First-principles data

Within GGA-PBEsol, MgSc$_{2}$Zn (space group P4mm, No. 99) is found to have a compression modulus of 58 GPa.
MoCo$_{2}$ (space group Immm, No. 71) was studied in GGA-PBEsol, where its density of states N(E) averaged over approximately E$_{F}$ ± 0.2 eV equals 1.289 states/eV per atom, its mean Fermi velocity ⟨v$_{F}$⟩ equals 2.787 10⁵ m/s, its spin polarization near the Fermi level equals -31.88 %, its VRH shear modulus G equals 119.9 GPa, its Hill Young's modulus E$_{H}$ equals 313.4 GPa and its highest spin moment of any atom equals 0.539 μ_B.
Within mBEEF, RhNiIn2 (space group Fm-3m) is found to have a formation energy from the elements of -0.27 eV per atom.
Within PET-OMat-S (machine-learned potential), SrMgCu$_{2}$Si$_{2}$ (space group P$\bar{3}$m1, No. 164) is found to have a compression modulus of 69 GPa.
Within GGA-PBEsol, InAlPAs (space group P222$_{1}$, No. 17) is found to have a speed of sound (shear waves, polycrystal) of 2.862 km s⁻¹ and a Debye temperature from elastic constants of 329.2 K.
Within HSE, Sc$_{2}$GaN$_{3}$ (space group P2$_{1}$/m, No. 11) (on the lattice of Sc2InN3) is found to have a computed E$_{g}$ (direct) of 2.002 eV.
Within r²SCAN, Sc2O (space group I41/amd) is found to have a computed band-gap energy of 0.00 eV.
GaAlNAs (space group P2221) (-1% biaxial strain in the (010) plane) was studied in GGA-PBEsol (remark: doubtful: the average over energy may be far from the value at the Fermi level itself, and can even change the other way), where its density of states N(E) averaged over approximately E$_{F}$ ± 0.2 eV equals 0.186 states/eV per atom.